Within r2SCAN, hexagonal PtPd2Mg3La3 (P-62m) is found to have a mean Bader charge on lanthanum atoms of 1.30 e, a mean Bader charge on magnesium atoms of 1.29 e, a mean Bader charge on palladium atoms of -2.18 e and a mean Bader charge on platinum atoms of -3.43 e.
Within r2SCAN, tetragonal Ga8AuY2 (P4/mmm) is found to have a mean Bader charge on yttrium atoms of 1.50 e, a mean Bader charge on gold atoms of -1.17 e and a mean Bader charge on gallium atoms of -0.23 e.